| crystal | symmetry | system | theory | remark | result |
|---|---|---|---|---|---|
| MgInGaHfO6 | R3, #146 | - | DFT-PBEsol | - | ΔHf -2.44 eV atom⁻¹ |
| AlAsSiSe | P3m1, #156 | - | MACE-MPA-0+D3(BJ) (machine-learned potential) | - | C44 10.10 GPa; Voigt-Reuss-Hill Poisson ratio ν_VRH 0.252 |
| Hf4AuC2As | P-6m2, #187 | - | SCAN | - | electronic DOS in a window of about ±0.2 eV centered on the Fermi energy 0.400 states/eV per atom |
| 3R-MoSe2 | R3m | +1% uniaxial strain along [1-100] | r2SCAN+D3(BJ) | - | lowest ω_opt(Γ) (< 0 if imaginary) 170.1 cm-1 |
| fergusonite LuTaO4 | C2/c, #15 | - | HSE06+BSE | doubtful | binding energy of the first direct exciton 0.757 eV; energy of the first bright exciton 5.236 eV; real part of the complex refractive index at 589 nm with excitonic effects 2.198 |
| BaCaGe2O6 | Fm-3m | on the lattice of BaSrGe2O6 | hybrid DFT (HSE06) | - | calculated energy band gap 1.49 eV |
| Ag2AuIn | P4/mmm, #123 | - | AM05 | - | electronic DOS in a window of about ±0.2 eV centered on the Fermi energy 0.287 states/eV per atom; mean Fermi speed 12.14 10⁵ m/s |
| Cd3HgZn2Te3Se3 | Cm | - | PBEsol+D3(BJ) | doubtful: it includes the strain energy of another functional's geometry | ΔHf -0.32 eV atom⁻¹ |
| BaNi2Ga2 | I4/mmm, #139 | - | HSEsol | - | calculated energy band gap 0.00 eV |
| NbAl | P21/m | - | DFT (r2SCAN) | - | crystal density 5.953 g/cc; average nearest-neighbour interatomic distance 2.710 Å; lattice parameter a 2.908 Å; b 4.549 Å; c 5.087 Å; conventional-cell β 96.29 deg |
| HfCuGe | P63/mmc, #194 | - | DFT (LDA) | - | volume per atom 15.2 Å³/atom |
| MgRh2Zn | Fm-3m, #225 | - | r2SCAN+SOC | - | calculated energy band gap 0.00 eV |
| Sc2Au2CuAg | I4/mmm, #139 | - | DFT (LDA) | - | ΔHf -0.60 eV atom⁻¹ |
| MgY2Ag | P4mm, #99 | - | LDA+SOC | - | electronic DOS in a window of about ±0.2 eV centered on the Fermi energy 1.264 states/eV per atom |
| MgZn4S3Te2 | Imm2, #44 | uniaxial strain ε = +1% along [100] | DFT-PBEsol | - | volume per atom 23.3 Å³/atom |
| NiMoF6 | R-3 | - | hybrid DFT (HSE06) | without LO-TO splitting | highest phonon wavenumber at q = 0 (without LO–TO splitting) 658 cm-1 |